NaCaP in F-43m by PBEsol -> average high-frequency dielectric constant 6.075, directionally averaged long-wavelength refractive index 2.465, linear birefringence (e-ray index minus o-ray index) 0.000
Cs3KH4O4 in P1 by HSE06 -> calculated minimum vertical band gap 5.288 eV